| Crystal | System | Functional | net Bader charge of the adsorbate [e] | ΔWF on adsorption [eV] |
|---|---|---|---|---|
| HF adsorbed on bare Pd(111) | coverage 0.95 per nm², intact | r2SCAN+rVV10 | -0.06 | 0.33 |